DFT results

r²SCAN run on C11b MoGe2(0 0 1) surface, outermost layer Ge, subsurface Mo finished: γ_surf = 1.6 J/m2
r²SCAN+rVV10 run on Ca4BiSbO (I4mm), (110) surface, ending in half a plane of Ca over Ca2BiSbO finished: γ_surf = 0.9 J/m2
r²SCAN run on rocksalt ZrC(1 1 1) surface, outermost layer half a plane of Zr, subsurface C finished: γ_surf = 4.0 J/m2 [experimental value: ZrC (Fm-3m): mean surface energy = 0.9 J/m²]
r²SCAN run on MgAg2GeS4(1 2 0) surface (Pmn21), outermost layer AgS, subsurface Mg, S and S finished: γ_surf = 0.3 J/m2
r²SCAN run on BaN3Cl(0 1 1) surface (P21/m), outermost layer 3 N, subsurface Cl finished: γ_surf = 0.3 J/m2
r²SCAN run on Zr5HfN5(0 0 1) surface (C2/m), outermost layer half a plane of Zr, subsurface ZrN finished: γ_surf = 2.2 J/m2
r²SCAN run on AlAuSm(0 0 1) surface (Pnma), outermost layer Al, subsurface Au finished: γ_surf = 1.5 J/m2
r²SCAN run on Ba2YAg5S6 (C2/m), (31-1) surface, ending in S over Ag finished: γ_surf = 0.4 J/m2
r²SCAN+rVV10 run on In2Te5(2 0 -1) surface (C2/m), outermost layer Te, subsurface Te and In finished: γ_surf = 0.2 J/m2
r²SCAN run on Al3YC3(0001) surface (P63/mmc), outermost layer half a plane of Y, subsurface C finished: γ_surf = 2.4 J/m2
r²SCAN run on SnScCuSeS2(1 0 0) surface (Cmcm), outermost layer SnScCuSeS2, subsurface SnScCuSeS2 finished: γ_surf = 0.6 J/m2
r²SCAN run on Ni2MnIn (Fm-3m), (100) surface, ending in half a plane of Ni over MnIn finished: γ_surf = 1.9 J/m2
r²SCAN run on Fe3Zr2Si(10-12) surface (P63/mmc), outermost layer Zr, subsurface 2 Fe, Zr and Fe finished: γ_surf = 2.4 J/m2
r²SCAN run on Ca2PO3N(0 0 1) surface (Pnma), outermost layer Ca, subsurface 2 O finished: γ_surf = 1.1 J/m2
r²SCAN run on MoTi2C2(0 1 0) surface (C2/m), outermost layer MoTi2C2, subsurface MoTi2C2 finished: γ_surf = 1.9 J/m2
r²SCAN+rVV10 run on SnI2(2 0 1) surface (C2/m), outermost layer I, subsurface I and Sn finished: γ_surf = 0.2 J/m2
r²SCAN run on Mg3N2(0001) surface (R-3c), outermost layer N, subsurface 3 Mg finished: γ_surf = 1.7 J/m2
r²SCAN+rVV10 run on GaIn2As3(1 1 6) surface (I-4m2), outermost layer GaIn2As3, subsurface GaIn2As3 finished: γ_surf = 0.7 J/m2
r²SCAN+rVV10 run on claudetite II (As2O3) (P21/c), (001) surface, ending in AsO over AsO and O finished: γ_surf = 0.2 J/m2
r²SCAN run on ceria (CeO2) (Fm-3m), (110) surface, ending in CeO2 over CeO2 finished: γ_surf = 1.2 J/m2 [experimental value: CeO2 (Fm-3m): mean surface energy = 1.16 J/m² (surface enthalpy, anhydrous surface, averaged over facets, calorimetry on nanoparticles)]
r²SCAN+U run on MoF3(0001) surface (R-3c), outermost layer half a plane of F, subsurface Mo finished: γ_surf = 1.2 J/m2
r²SCAN run on Sc2Zn2O5(11-20) surface (R3m), outermost layer Sc2Zn2O5, subsurface Sc2Zn2O5 finished: γ_surf = 1.1 J/m2
r²SCAN run on YF3(10-11) surface (P-3c1), outermost layer 2 F, subsurface F finished: γ_surf = 0.9 J/m2
r²SCAN run on ZrSb(1 0 0) surface (P213), outermost layer ZrSb, subsurface ZrSb finished: γ_surf = 1.1 J/m2